Computed values

Ga₃B₁₅P₁₇O (P31m)
functional: LDA
DOS within ~0.4 eV of EF: 0.080 states/eV per atom

In₈Te₃Se₄S (P3m1), bismuth-on-selenium substitution (site 3 of 4), 1/12 substitution
functional: HSE06+D3(BJ)
theoretical E_gap (HOMO-LUMO): 0.074 eV
highest spin moment of any atom: 0.200 μ_B